Computed values

At the LAK ΔSCF on r²SCAN geometries level, an O atom (neighbours Zn at 2.05 Å (which has 4 O), In at 2.09 Å (5 O), In at 2.22 Å (6 O), In at 2.22 Å (6 O); 3.5 Å from the defect) at an O vacancy holding one H (charge -1; as H on metal; the missing O was bonded to 2 In and 1 Zn; nearest metals In at 1.4 Å, In at 2.0 Å, Zn at 3.1 Å, Zn at 3.2 Å and In at 3.7 Å) in amorphous InZnO_x (In/Zn = 2/1) (remark: not checked against measurements; a learned potential made the glass; metals trap two of the electrons, and in HSE06 such forms are almost never as stable as charge +1; includes a lasting rearrangement of the glass; without the cell's charged background, about 0.2 eV higher per unit of positive charge) shows a core-level O 1s binding-energy shift (relative to its element's mean in the defect-free film) of 0.08 eV.